Calculated properties

NaBaTiTaO6 [F-43m] by HSE06 hybrid DFT -> net magnetization 0.00 μ_B/atom